First-principles data

Mo2FeB2 (P4/mbm), +0.8% equibiaxial strain in (110) by mBEEF -> reflectance at 589 nm 57.27 %, index of refraction at 589 nm 3.500, optical constant k at λ = 589 nm 3.537, index of refraction at 193 nm 1.841, optical constant k at λ = 193 nm 2.617